* GaTe, sheet, +1.5% biaxial strain in its plane: PBE average electron effective mass 0.12 m₀
* rhombohedral ScSbSeTe₂ [R3m], -3% biaxial strain parallel to (0001): PBE+D3(BJ) lattice constant a 3.934 Å, cell parameter along the c axis 29.87 Å, ρ_calc 6.232 g cm⁻³, avg. NN distance rNN 2.834 Å, minimum first-shell distance around Se 2.754 Å, d_max from Se to its first coordination shell 3.101 Å
* InS [Fm-3m]: PBE ρ_calc 5.291 g cm⁻³, avg. NN distance rNN 2.846 Å, lattice constant a 5.692 Å, mean bond length between the S site and its 6 nearest neighbours 2.846 Å [measured: InS (Pnnm): density 5.18 g/cm³]
* half-Heusler HfNiSi: SevenNet-l3i5 (machine-learned potential) lowest zone-centre optic mode frequency (negative when imaginary) 211.3 cm-1
* tetragonal ordered Hf₀.₇₅Zr₀.₂₅O₂ [I4̄2m]: RPBE (remark: doubtful: it includes the strain energy of another functional's geometry) ΔHf -3.2 eV/atom
* cubic lead zirconate [Pm3̄m], using the PbTiO₃ cell parameters: PBEsol compression modulus 316 GPa [measured: unstrained PbZrO3 (Pbam): bulk modulus 102 GPa]
* monoclinic CuCo₂InO₄ [C2/m], +2% biaxial strain parallel to (001): PBEsol d_max from Cu to its first coordination shell 2.102 Å, strain perpendicular to the (001) plane -1.760 %
* rhombohedral SnTiN₂ [R3̄m], 15 GPa: WC (remark: doubtful) density of states N(E) averaged over approximately EF ± 0.2 eV 0.171 states/eV per atom